Crystal	Symmetry	System	Functional	Remark	Result
monoclinic LuSbI₆	C2	-	MACE-MPA-0+D3(BJ) (machine-learned potential)	without LO-TO splitting	highest phonon wavenumber at q = 0 (without LO–TO splitting) 160 cm-1
rhombohedral YInSe₃ (yttrium indium selenide)	R3c	-	r2SCAN	-	conduction-band effective mass 0.30 m₀
monoclinic ordered MgAs₀.₅P₁.₅	C2	-	WC	doubtful: it includes the strain energy of another functional's geometry	formation enthalpy -0.37 eV/atom
cubic Gd₃GaC (gadolinium gallium carbide)	Pm3̄m	-	PBEsol+U	-	net magnetization 4.26 μ_B/atom
tetragonal BaLaZr₂O₅ (barium lanthanum zirconium oxide)	P4/mmm	-	PBEsol	-	V/N 15.0 Å³/atom
HfLiNi	I4mm	-	r2SCAN	-	density of states within about 0.2 eV of the Fermi energy 0.382 states/eV per atom; average Fermi velocity 4.483 10⁵ m/s; ħω_p (directional average) 3.860 eV; basal-plane Drude plasma energy ħω_p 4.052 eV; intraband plasma frequency ωp (E ∥ c) 3.445 eV; directionally averaged resistivity–mean free path product 16.17 10⁻¹⁶ Ω m²
hexagonal TaB₂	-	uniaxially strained by -3% along [112̄0]	r2SCAN	-	average transverse strain 0.760 %
orthorhombic ordered Ga₀.₇₅Al₀.₂₅P₀.₅As₀.₅	Pmm2	under 0.5 GPa	r2SCAN	-	cell parameter a 3.928 Å; unit cell dimension b 3.928 Å; c 11.09 Å; D_calc 4.347 g/cm³; nearest-neighbor distance averaged over all atoms 2.390 Å; minimum first-shell coordination distance d_min of Ga 2.375 Å
La4Pt4SbAs3	Imm2	-	MACE-MPA-0 (machine-learned potential)	-	V/N 23.7 Å³/atom
PdNb2S6	C2/m	-	vdW-DF3-opt2	-	density of states within about 0.2 eV of the Fermi energy 0.170 states/eV per atom
tetragonal Li₄TiS₄ (lithium titanium sulfide)	I4̄2m	-	optB88-vdW	-	V/N 20.4 Å³/atom
tetragonal YPt₂Si₂ (yttrium platinum silicide)	I4/mmm	-	HSE06	without LO-TO splitting	highest phonon wavenumber at q = 0 (without LO–TO splitting) 441 cm-1